DFT results

| Crystal | Symmetry | System | Method | Remark | Surface energy [J/m2] |
|---|---|---|---|---|---|
| Al2ScSi | No. 119 | (1 0 0) face, 7.7 Å thick film | HSE06 | doubtful: it includes the strain energy of another functional's geometry | 1.3 |
| NiPt2CoFe6 | No. 99 | (1 1 0) face, 7.7 Å thick film | PBEsol | - | 2.6 |
| Al2AuTi3 | No. 65 | (0 1 0) face, 11.7 Å thick film | r2SCAN | - | 1.9 |
| Sn2MgSb2 | No. 36 | (1 1 0) face, 9.1 Å thick film | PBEsol | - | 0.6 |
| LiCaSb | Pnma | (001) surface, 16.4 Å film | WC | - | 0.9 |
| AuScSi | No. 187 | (11-20) face, 4.2 Å thick film | r²SCAN+rVV10 | doubtful: it includes the strain energy of another functional's geometry | 1.7 |
| Y6Ru5Ag | Immm | (001) surface, 21.5 Å film | PET-MAD-S 1.6 (machine-learned potential) | - | 1.7 |
| AlInSr3Si2 | No. 44 | (0 1 0) face, 4.8 Å thick film | PET-OMAD-S (machine-learned potential) | - | 0.6 |
| VMnKF6 | No. 149 | (11-20) face, 8.2 Å thick film | WC | doubtful: it includes the strain energy of another functional's geometry | 0.5 |
| Ir2Ni | Immm | (110) surface, 13.0 Å film | MACE-MPA-0 (machine-learned potential) | - | 2.1 |
| CoRh2 | No. 164 | (10-10) face, 4.6 Å thick film | HSE06 | doubtful: it includes the strain energy of another functional's geometry | 2.0 |
| Sn3IrCa | No. 107 | (1 0 0) face, 7.1 Å thick film | r²SCAN+SOC | doubtful: the cells may differ in a second way, such as a distortion that only some of them made, so their differences needn't come from the stated change | 0.7 |
| cobalt digermanide | No. 140 | (1 0 1) face, 5.6 Å thick film | PET-OMat-S (machine-learned potential) | - | 1.0 |
| InTa3 | No. 123 | (1 1 0) face, 9.6 Å thick film | PBEsol | - | 2.1 |
| VNbO5 | No. 129 | (1 0 0) face, 6.8 Å thick film | r2SCAN | - | 0.6 |
| IrNaS2 | No. 164 | (11-20) face, 9.1 Å thick film | PET-OMat-S+D3(BJ) (machine-learned potential) | - | 1.5 |
| Zn2SrP2 | No. 139 | (1 0 1) face, 11.2 Å thick film | SevenNet-0 (machine-learned potential) | - | 0.5 |
| ordered NaNbSe1.5S0.5 | No. 156 | (11-20) face, 5.2 Å thick film | HSE06 | doubtful: it includes the strain energy of another functional's geometry | 0.9 |
| Sc4RhPd3 | P4/mmm | (110) surface, 6.8 Å film | PBEsol | - | 1.4 |
| GaAg2AuLa4 | No. 166 | (10-10) face, 7.6 Å thick film | PET-OMAD-S (machine-learned potential) | - | 0.8 |
| VLaN2 | No. 152 | (10-10) face, 6.4 Å thick film | r2SCAN | doubtful: it includes the strain energy of another functional's geometry | 1.5 |
| FeCo | No. 221 | (1 1 0) face, 5.9 Å thick film | LDA | - | 2.9 |
| Ni2AuIn2 | P4/mbm | (100) surface, 13.7 Å film | AM05 | doubtful: it includes the strain energy of another functional's geometry | 1.7 |
| CrV11 | No. 65 | (0 1 0) face, 6.3 Å thick film | LDA | doubtful: it includes the strain energy of another functional's geometry | 2.9 |